Simulation summary

AlCo5Ti4 [P4/mmm] by r2SCAN => interband contribution to ε2 at 0.5 eV 47, interband contribution to ε2 at 0.75 eV 20, interband contribution to ε2 at 1 eV 10, interband contribution to ε2 at 1.25 eV 12, interband contribution to ε2 at 1.5 eV 14, interband contribution to ε2 at 2 eV 20
CuCa2Si3 [Fmmm] by r2SCAN => interband contribution to ε2 at 0.5 eV 14, interband contribution to ε2 at 0.75 eV 19, interband contribution to ε2 at 1 eV 16, interband contribution to ε2 at 1.25 eV 9.3, interband contribution to ε2 at 1.5 eV 7.9, interband contribution to ε2 at 2 eV 15
Cu4Sb [I4/m] by r2SCAN => interband contribution to ε2 at 0.5 eV 42, interband contribution to ε2 at 0.75 eV 35, interband contribution to ε2 at 1 eV 32, interband contribution to ε2 at 1.25 eV 29, interband contribution to ε2 at 1.5 eV 22, interband contribution to ε2 at 2 eV 19
Ga4Pd2IrSr [R-3m] by r2SCAN => interband contribution to ε2 at 3 eV 7.6, interband contribution to ε2 at 5 eV 7.1
Sc2MgZr4 [Cmmm] by r2SCAN => interband contribution to ε2 at 3 eV 14, interband contribution to ε2 at 5 eV 6.1
SnGaAgSc [Pmmm] by r2SCAN => interband contribution to ε2 at 0.5 eV 29, interband contribution to ε2 at 0.75 eV 34, interband contribution to ε2 at 1 eV 31, interband contribution to ε2 at 1.25 eV 34, interband contribution to ε2 at 1.5 eV 33, interband contribution to ε2 at 2 eV 25
Sn2Au4MgCa [R-3m] by r2SCAN => interband contribution to ε2 at 3 eV 11, interband contribution to ε2 at 5 eV 4.4
CuIr8 [I4/mmm] by r2SCAN => interband contribution to ε2 at 3 eV 18, interband contribution to ε2 at 5 eV 7.1